{"compound": "Sn₅SiGe₆", "space_group": "P3m1", "system": "(11-20) in-plane biaxial strain of -2%", "method": "LDA", "mean in-plane stress (negative in compression) [GPa]": -2.717}
{"compound": "CuFeSeTe", "space_group": "Pmm2", "system": "(001) in-plane biaxial strain of +1.6%", "method": "LDA", "density of states N(E) averaged over approximately EF ± 0.4 eV [states/eV per atom]": 0.395, "highest spin magnetic moment among all atomic sites [Bohr magnetons]": 2.885}
{"compound": "FeBi₂O₄", "space_group": "P4/ncc", "method": "PBE+U", "computed Eg sampled on the k-grid (possibly larger than the full-zone gap, set to 0 when less than 0.1 eV) [eV]": 2.07}
{"compound": "titanium disilicide", "space_group": "Fm-3m", "method": "AM05", "computed band-gap energy [eV]": 0.00, "experiment": "TiSi2 (ε): band gap 0 eV (metallic, no gap)"}
{"compound": "MoReS6", "space_group": "P4/m", "method": "PBEsol", "E_f [eV/atom]": -0.27}
{"compound": "δ-titanium nitride", "system": "+2% strain along [001], no Poisson relaxation", "method": "PET-OMat-S (machine-learned potential)", "min. optical phonon freq. at Γ (imag. as negative) [1/cm]": 435.4}
{"compound": "MoTe2", "system": "sheet", "method": "PBE", "mean in-plane stiffness (2D Young's modulus) [N/m]": 78.78}
{"compound": "B2 MnNi", "method": "PBEsol", "remark": "not the ground state", "density of states N(E) averaged over approximately EF ± 0.4 eV [states/eV per atom]": 0.840, "highest spin magnetic moment among all atomic sites [Bohr magnetons]": 3.300}